Simulation summary

crystal; functional; remark; result
V_Mo with a neighbouring H adatom in free-standing 1L 2H-MoSe₂; r2SCAN+rVV10; -; q at E_F = E_VBM + E_g/2 0.00 e
free-standing 2H-WSe₂ ML with Cr at one W site and an H atom adsorbed beside it; dielectric-dependent range-separated hybrid r2SCAN; -; "q at E_F = E_VBM + E_g/2 0.00 e; most positive stable charge state 1 e; smallest stable q (signed) -1 e"
Pd_Mo defect in a free-standing 2H-MoS₂ monolayer; hybrid DFT (HSE06); -; "q at E_F = E_VBM + E_g/2 0.00 e; most positive stable charge state 1 e; smallest stable q (signed) -1 e"
Ti_W defect in a free-standing 2H-WS₂ monolayer; rev-vdW-DF2; -; q at E_F = E_VBM + E_g/2 -1 e
H on Te's site in free-standing monolayer 2H-MoTe2; hybrid DFT (HSE06); -; "q at E_F = E_VBM + E_g/2 0.00 e; most positive stable charge state 1 e; smallest stable q (signed) -1 e"
S-substitutional Sn in freestanding ML 1T-HfS₂; r2SCAN+rVV10; a further charge may be stable; q at E_F = E_VBM + E_g/2 2 e
free-standing h-BN monolayer with an B adatom; dielectric-dependent range-separated hybrid r2SCAN; -; "q at E_F = E_VBM + E_g/2 0.00 e; most positive stable charge state 1 e; smallest stable q (signed) -1 e"